* KCaCo2Cl8 (space group P-1): r²SCAN+U+rVV10 me* at 18° from [01−1] 8.3 m₀, me* at 18° from [111] 13 m₀, effective electron mass at 15° to the a direction 23 m₀
* CuC10N2H6I4Br2 (space group P-1): r²SCAN+rVV10 electron effective mass at 13° from the normal to the bc plane 5.9 m₀, conduction-band effective mass at 20° to the b direction 16 m₀, me* at 18° from [01−1] 26 m₀
* Rb2PdICl3 (space group Amm2): r²SCAN+rVV10 electron mass parallel to the c-axis 0.48 m₀, conduction-band effective mass along b 0.77 m₀, electron effective mass along the a axis 8.4 m₀
* SrEuI4 (space group P2/m): r²SCAN+rVV10 conduction-band effective mass along b 0.46 m₀, me* (6° from c*) 0.68 m₀, effective electron mass at 6° to the a direction 0.83 m₀
* Ba4InReO8 (space group Cmmm): r²SCAN conduction-band effective mass along b 5.3 m₀, electron mass parallel to the c-axis 8.2 m₀, electron effective mass along the a axis 8.8 m₀
* CH3I (space group Pnma): r²SCAN+rVV10 electron mass parallel to the c-axis 0.52 m₀, conduction-band effective mass along b 1.2 m₀, electron effective mass along the a axis 1.9 m₀
* Rb3HS (space group P-1): r²SCAN+rVV10 effective electron mass at 16° to the a direction 0.60 m₀, me* at 14° from [110] 1.1 m₀, me* (2° from c*) 4.7 m₀
* FrPb2Cl5 (space group I4/mcm): r²SCAN+rVV10 ab-plane effective electron mass 0.55 m₀, electron mass parallel to the c-axis 7.6 m₀
* PdO2 (palladium dioxide) (space group R-3m): r²SCAN+rVV10 ab-plane effective electron mass 1.0 m₀, electron mass parallel to the c-axis 1.5 m₀
* HgRu2O6 (space group P-31m): r²SCAN ab-plane effective electron mass 2.5 m₀, electron mass parallel to the c-axis 9.7 m₀
* GaSbCl6 (space group P21/c): r²SCAN+rVV10 effective electron mass at 7° to the a direction 6.6 m₀, conduction-band effective mass along b 6.7 m₀, me* (7° from c*) 14 m₀
* Li2HgPdF8 (space group Cmmm): r²SCAN electron mass parallel to the c-axis 5.5 m₀
* C14H19NO4 (space group P-1): r²SCAN+rVV10 me* at 18° from [1−10] 2.5 m₀, me* at 20° from [110] 5.9 m₀
* Ba5Os3O15Cl (space group P63cm): r²SCAN ab-plane effective electron mass 30 m₀, electron mass parallel to the c-axis 17 m₀
* PdCl3 (palladium trichloride) (space group C2/c): r²SCAN me* (12° from c*) 0.73 m₀, conduction-band effective mass along b 0.74 m₀, effective electron mass at 12° to the a direction 2.7 m₀
* Ag6MgF8 (space group R-3): r²SCAN ab-plane effective electron mass 0.49 m₀, electron mass parallel to the c-axis 0.57 m₀